Simulation summary

With PBE+D3(BJ), we obtain for monoclinic Bi4Sb4TeSe11 (Pm, monoclinic) a formation energy referenced to the C2/m phases of BiSbTe3 and BiSbSe3 of -3.715 meV atom⁻¹.